According to HSE, In2TaCl6 (space group I4/mmm) has a calculated VBM–CBM gap of 1.18 eV.
According to r²SCAN, Ta2Mn3Ni (space group R-3m, No. 166) has a calculated band gap including spin-orbit coupling of 0.00 eV.